formula; symmetry; method; result
Bi2SeI; R-3m, No. 166; r²SCAN+rVV10; total DOS at the Fermi energy calculated with SOC 0.05 per eV per atom
Fe2Ir9Zn; P4/mmm; r2SCAN; "total DOS at the Fermi energy calculated with SOC 0.88 per eV per atom; cohesion energy calculated with SO coupling 5.74 eV per atom"
Y5Au2Si2; Cmce, No. 64; r2SCAN; total DOS at the Fermi energy calculated with SOC 0.73 per eV per atom
Y3Co8Sn4; P63mc, No. 186; r2SCAN; total DOS at the Fermi energy calculated with SOC 0.56 per eV per atom
Ti2TaPb; P4/mmm, No. 123; r2SCAN; total DOS at the Fermi energy calculated with SOC 0.62 per eV per atom
PtCuSb4; P21/c, No. 14; r2SCAN; total DOS at the Fermi energy calculated with SOC 0.45 per eV per atom
BaSrSn2; Cmcm, No. 63; r2SCAN; total DOS at the Fermi energy calculated with SOC 0.34 per eV per atom
Ba2CaAu2; P4/mbm; r2SCAN; total DOS at the Fermi energy calculated with SOC 0.78 per eV per atom
CrNiIr; Imm2; r2SCAN; "total DOS at the Fermi energy calculated with SOC 0.76 per eV per atom; cohesion energy calculated with SO coupling 4.91 eV per atom"
LiCeSbO; P4/nmm; r2SCAN; total DOS at the Fermi energy calculated with SOC 0.59 per eV per atom
TlPbGeTe3; P21/m; r²SCAN+rVV10; total DOS at the Fermi energy calculated with SOC 0.16 per eV per atom
Nb2CoPt; P4/mmm, No. 123; r2SCAN; "total DOS at the Fermi energy calculated with SOC 0.77 per eV per atom; cohesion energy calculated with SO coupling 5.99 eV per atom"
Ba2PdSn; R3m, No. 160; r²SCAN+rVV10; total DOS at the Fermi energy calculated with SOC 0.56 per eV per atom
CaLa2Bi3; Immm; r²SCAN+rVV10; total DOS at the Fermi energy calculated with SOC 0.44 per eV per atom
Y2CoAu; P4/mmm, No. 123; r2SCAN; total DOS at the Fermi energy calculated with SOC 0.51 per eV per atom
YNiPt2; P4/mmm, No. 123; r2SCAN; "total DOS at the Fermi energy calculated with SOC 0.66 per eV per atom; cohesion energy calculated with SO coupling 5.52 eV per atom"
Sc4SnGeN; Cmcm, No. 63; r2SCAN; total DOS at the Fermi energy calculated with SOC 0.71 per eV per atom
CsUSe2; R-3m; r²SCAN+rVV10; total DOS at the Fermi energy calculated with SOC 0.25 per eV per atom
Ta4NbMn; P4/mmm, No. 123; r2SCAN; "total DOS at the Fermi energy calculated with SOC 0.84 per eV per atom; cohesion energy calculated with SO coupling 6.62 eV per atom"
Mg4Pt15Zn; P4/mmm, No. 123; r2SCAN; "total DOS at the Fermi energy calculated with SOC 0.97 per eV per atom; cohesion energy calculated with SO coupling 4.82 eV per atom"
LiNpHfS4; Imma, No. 74; r2SCAN; total DOS at the Fermi energy calculated with SOC 0.07 per eV per atom
Th5GeS4; Immm, No. 71; r2SCAN; total DOS at the Fermi energy calculated with SOC 0.58 per eV per atom
Pt8Ag; P-31m, No. 162; r2SCAN; total DOS at the Fermi energy calculated with SOC 1.33 per eV per atom
Sr2Ca4Sb3F2; I4/mmm, No. 139; r²SCAN+rVV10; total DOS at the Fermi energy calculated with SOC 0.45 per eV per atom